Computed values

La3PdPtGe2 [C2/c] by PET-MAD-S 1.6 (machine-learned potential) -> shear modulus (VRH average) 22.56 GPa, Young's modulus E in the Hill approximation 60.04 GPa, ω<sub>max</sub>(Γ) of the simulation cell 201.3 cm-1, ΔH<sub>mix</sub> relative to La<sub>3</sub>Pd<sub>2</sub>Ge<sub>2</sub> (Immm) and La<sub>3</sub>Pt<sub>2</sub>Ge<sub>2</sub> (Immm) -0.041 meV per atom, isotropic Poisson ratio (VRH) 0.331, longitudinal acoustic velocity (polycrystalline average) 3.322 km/s
CuS [F-43m] by PET-OMAD-S (machine-learned potential) -> shear modulus (VRH average) 14.96 GPa, Young's modulus E in the Hill approximation 42.59 GPa, stiffness matrix element C11 101.7 GPa, stiffness matrix element C12 89.12 GPa, stiffness matrix element C44 26.31 GPa, isotropic Poisson ratio (VRH) 0.424
In<sub>4</sub>GaAs<sub>2</sub>N<sub>3</sub> [No. 12] by PET-MAD-S 1.6 (machine-learned potential) -> shear modulus (VRH average) 41.38 GPa, Young's modulus E in the Hill approximation 107.3 GPa, ω<sub>max</sub>(Γ) of the simulation cell 600.7 cm-1, isotropic Poisson ratio (VRH) 0.297, longitudinal acoustic velocity (polycrystalline average) 4.451 km/s, transverse wave speed c<sub>T</sub> in a polycrystalline solid 2.393 km/s
Ba<sub>4</sub>Ca<sub>4</sub>ZnCd<sub>3</sub> [No. 8] by PET-OMAD-S (machine-learned potential) -> shear modulus (VRH average) 8.69 GPa, Young's modulus E in the Hill approximation 21.48 GPa, ω<sub>max</sub>(Γ) of the simulation cell 164.1 cm-1, ΔH<sub>mix</sub> relative to BaCaZn (Cmcm) and BaCaCd (Cmcm) 3.206 meV per atom, isotropic Poisson ratio (VRH) 0.236, longitudinal acoustic velocity (polycrystalline average) 2.517 km/s
RhCo<sub>2</sub>Ir<sub>6</sub> [No. 71] by MACE-MPA-0 (machine-learned potential) -> shear modulus (VRH average) 189.8 GPa, Young's modulus E in the Hill approximation 481.1 GPa, ω<sub>max</sub>(Γ) of the simulation cell 207.4 cm-1, ΔH<sub>mix</sub> relative to RhCo<sub>8</sub> (I4/mmm) and RhIr<sub>8</sub> (I4/mmm) 11.05 meV per atom, isotropic Poisson ratio (VRH) 0.267, longitudinal acoustic velocity (polycrystalline average) 5.688 km/s
ScZrPSe [No. 160] by PET-OMat-S (machine-learned potential) -> shear modulus (VRH average) 54.44 GPa, Young's modulus E in the Hill approximation 138.0 GPa, stiffness matrix element C11 159.3 GPa, stiffness matrix element C12 54.72 GPa, stiffness matrix element C13 72.87 GPa, stiffness matrix element C33 174.5 GPa
AlIn<sub>5</sub>P<sub>2</sub>As<sub>3</sub>Sb [No. 6] by PET-OMAD-S (machine-learned potential) -> shear modulus (VRH average) 25.56 GPa, Young's modulus E in the Hill approximation 66.52 GPa, ω<sub>max</sub>(Γ) of the simulation cell 356.8 cm-1, ΔH<sub>mix</sub> relative to In<sub>6</sub>P<sub>2</sub>As<sub>3</sub>Sb (Pmm2) and Al<sub>6</sub>P<sub>2</sub>As<sub>3</sub>Sb (Pmm2) 5.082 meV per atom, isotropic Poisson ratio (VRH) 0.301, calculated Vickers hardness (empirical relation) 3.860 GPa
IrPt<sub>3</sub>Ni<sub>3</sub> [No. 148] by PET-OMat-S (machine-learned potential) -> shear modulus (VRH average) 84.84 GPa, Young's modulus E in the Hill approximation 225.8 GPa, stiffness matrix element C11 354.0 GPa, stiffness matrix element C12 171.0 GPa, stiffness matrix element C13 146.7 GPa, stiffness matrix element C33 367.8 GPa
Cs<sub>4</sub>MgAs<sub>2</sub> [No. 166] by PET-OMAD-S+D3(BJ) (machine-learned potential) -> shear modulus (VRH average) 6.91 GPa, Young's modulus E in the Hill approximation 17.85 GPa, stiffness matrix element C11 24.13 GPa, stiffness matrix element C12 10.52 GPa, stiffness matrix element C13 7.61 GPa, stiffness matrix element C33 28.87 GPa
SrAgZn2In [Imm2] by SevenNet-0 (machine-learned potential) -> shear modulus (VRH average) 9.52 GPa, Young's modulus E in the Hill approximation 26.66 GPa, isotropic Poisson ratio (VRH) 0.400, longitudinal acoustic velocity (polycrystalline average) 3.029 km/s, transverse wave speed c<sub>T</sub> in a polycrystalline solid 1.239 km/s, elastic Debye temperature θ<sub>D</sub> 145.6 K
TaWMo4 [Cmmm] by EAM (force field) -> shear modulus (VRH average) 117.1 GPa, Young's modulus E in the Hill approximation 306.6 GPa, isotropic Poisson ratio (VRH) 0.309, longitudinal acoustic velocity (polycrystalline average) 5.731 km/s, transverse wave speed c<sub>T</sub> in a polycrystalline solid 3.010 km/s, elastic Debye temperature θ<sub>D</sub> 397.5 K
Ag8Al [I4/mmm] by EAM (force field) -> shear modulus (VRH average) 29.81 GPa, Young's modulus E in the Hill approximation 81.35 GPa, stiffness matrix element C11 151.3 GPa, stiffness matrix element C12 60.06 GPa, stiffness matrix element C13 88.77 GPa, stiffness matrix element C33 121.6 GPa
Co8Fe4Si3Ge [P4/mmm] by PET-OMat-S (machine-learned potential) (remark: doubtful: it relaxed to a cell whose proportions differ from the given one's by over 8%) -> shear modulus (VRH average) 67.83 GPa, Young's modulus E in the Hill approximation 181.4 GPa, ω<sub>max</sub>(Γ) of the simulation cell 391.4 cm-1, ΔH<sub>mix</sub> relative to Co<sub>2</sub>FeSi (Pm-3m) and Co<sub>2</sub>FeGe (Pm-3m) -1.343 meV per atom, isotropic Poisson ratio (VRH) 0.337, longitudinal acoustic velocity (polycrystalline average) 5.907 km/s
SrZn<sub>3</sub> [No. 166] by MACE-MPA-0 (machine-learned potential) -> shear modulus (VRH average) 21.89 GPa, Young's modulus E in the Hill approximation 55.75 GPa, stiffness matrix element C11 89.59 GPa, stiffness matrix element C12 34.79 GPa, stiffness matrix element C13 17.07 GPa, stiffness matrix element C33 62.53 GPa
Ni<sub>3</sub>Ag<sub>6</sub>InSb [No. 8] by PET-OMat-S (machine-learned potential) -> shear modulus (VRH average) 24.13 GPa, Young's modulus E in the Hill approximation 67.12 GPa, ω<sub>max</sub>(Γ) of the simulation cell 182.0 cm-1, isotropic Poisson ratio (VRH) 0.391, longitudinal acoustic velocity (polycrystalline average) 3.736 km/s, transverse wave speed c<sub>T</sub> in a polycrystalline solid 1.582 km/s
BaIrGeO<sub>6</sub> [No. 149] by MACE-MPA-0 (machine-learned potential) (remark: not the ground state) -> shear modulus (VRH average) 30.79 GPa, Young's modulus E in the Hill approximation 82.55 GPa, stiffness matrix element C11 156.7 GPa, stiffness matrix element C12 83.48 GPa, stiffness matrix element C13 53.97 GPa, stiffness matrix element C33 107.2 GPa
Ba<sub>4</sub>S<sub>3</sub>O [No. 215] by MACE-MPA-0 (machine-learned potential) -> shear modulus (VRH average) 8.39 GPa, Young's modulus E in the Hill approximation 23.45 GPa, ω<sub>max</sub>(Γ) of the simulation cell 250.2 cm-1, ΔH<sub>mix</sub> relative to BaO (F-43m) and BaS (F-43m) 45.76 meV per atom, isotropic Poisson ratio (VRH) 0.397, longitudinal acoustic velocity (polycrystalline average) 3.738 km/s
Cs<sub>2</sub>MgBr<sub>4</sub> [No. 139] by MACE-MPA-0+D3(BJ) (machine-learned potential) -> shear modulus (VRH average) 8.23 GPa, Young's modulus E in the Hill approximation 21.43 GPa, stiffness matrix element C11 33.84 GPa, stiffness matrix element C12 9.35 GPa, stiffness matrix element C13 10.34 GPa, stiffness matrix element C33 34.96 GPa
Nb<sub>3</sub>VB<sub>4</sub> [No. 7] by PET-OMat-S (machine-learned potential) -> shear modulus (VRH average) 192.2 GPa, Young's modulus E in the Hill approximation 463.0 GPa, ω<sub>max</sub>(Γ) of the simulation cell 631.8 cm-1, ΔH<sub>mix</sub> relative to VB (I41/amd) and NbB (I41/amd) 46.65 meV per atom, isotropic Poisson ratio (VRH) 0.204, longitudinal acoustic velocity (polycrystalline average) 8.583 km/s
Ti<sub>2</sub>TaNbO<sub>8</sub> [No. 71] by SevenNet-0 (machine-learned potential) -> shear modulus (VRH average) 73.65 GPa, Young's modulus E in the Hill approximation 197.5 GPa, isotropic Poisson ratio (VRH) 0.341, longitudinal acoustic velocity (polycrystalline average) 7.127 km/s, transverse wave speed c<sub>T</sub> in a polycrystalline solid 3.504 km/s, elastic Debye temperature θ<sub>D</sub> 519.3 K
Sc<sub>4</sub>P<sub>2</sub>SeS [No. 15] by PET-OMAD-S (machine-learned potential) -> shear modulus (VRH average) 62.59 GPa, Young's modulus E in the Hill approximation 154.1 GPa, ω<sub>max</sub>(Γ) of the simulation cell 365.8 cm-1, ΔH<sub>mix</sub> relative to Sc<sub>2</sub>PSe (Pmmn) and Sc<sub>2</sub>PS (Pmmn) 2.852 meV per atom, isotropic Poisson ratio (VRH) 0.231, longitudinal acoustic velocity (polycrystalline average) 6.668 km/s
Ba<sub>2</sub>MgSn<sub>6</sub> [No. 164] by MACE-MPA-0 (machine-learned potential) -> shear modulus (VRH average) 16.39 GPa, Young's modulus E in the Hill approximation 42.72 GPa, stiffness matrix element C11 60.76 GPa, stiffness matrix element C12 29.29 GPa, stiffness matrix element C13 21.28 GPa, stiffness matrix element C33 61.53 GPa
K<sub>8</sub>NaLi<sub>3</sub>P<sub>4</sub> [No. 44] by PET-OMat-S+D3(BJ) (machine-learned potential) -> shear modulus (VRH average) 10.91 GPa, Young's modulus E in the Hill approximation 27.68 GPa, ω<sub>max</sub>(Γ) of the simulation cell 309.4 cm-1, ΔH<sub>mix</sub> relative to K<sub>2</sub>NaP (P63/mmc) and K<sub>2</sub>LiP (P63/mmc) 6.952 meV per atom, isotropic Poisson ratio (VRH) 0.268, longitudinal acoustic velocity (polycrystalline average) 4.310 km/s
Hf<sub>2</sub>PtS<sub>4</sub>Se<sub>2</sub> [No. 156] by rVV10 -> shear modulus (VRH average) 25.58 GPa, Young's modulus E in the Hill approximation 63.61 GPa, stiffness matrix element C11 137.2 GPa, stiffness matrix element C12 32.37 GPa